DFT results

PET-OMat-S (machine-learned potential) predicts that Mn2PBr (space group #8) (under uniaxial strain of +1% in the [100] direction) (remark: doubtful: it relaxed to a cell whose proportions differ from the given one's by over 8%) has a mean atomic volume of 18 Å3/atom.
PBEsol predicts that PtAgCuAl (space group Pmmm) (-0.8% uniaxial strain along [010]) has a D(E) averaged from about 0.2 eV below to about 0.2 eV above EF of 0.388 states/eV per atom, a mean Fermi speed of 6.860 10⁵ m/s, an E(ε) − E(0) of 0.125 meV atom⁻¹ and a uniaxial tensile stress (negative in compression) of -0.505 GPa.